Computed values

- disordered RuO2 layer on Ru(0001), with 3.8 OH per nm² (a model of ruthenium's native oxide) versus amorphous SiO2 with 4.1 OH per nm², initial uptake of tricarbonyl(trimethylenemethane)ruthenium after the inhibitor (dimethylamino)trimethylsilane (100 Pa; a full layer wherever it stays), precursor at 10 Pa: transition-state theory on rev-vdW-DF2//r2SCAN+rVV10 (no better than guessing on published processes) (remark: this method missed its lab check on sticking probabilities; first steps on ideal surfaces, not a film's selectivity; one patch of a glass that a learned potential made; the limits are for a further step that takes 1 s or no time; the reference surface relaxed to a lower form; the slab has a lower form; this approach missed its lab check on selectivity; uptake on SiO2 is rough; uptake on oxidised Ru is rough) lower-bound log₁₀ uptake-rate ratio, oxidised Ru/SiO<sub>2</sub>, at 150 °C 8.6, lower-bound log₁₀ uptake-rate ratio, oxidised Ru/SiO<sub>2</sub>, at 250 °C 7.0, upper limit of log10 of the uptake rate on oxidized Ru over that on SiO<sub>2</sub> at 150 °C 13.8, upper limit of log10 of the uptake rate on oxidized Ru over that on SiO<sub>2</sub> at 250 °C 12.6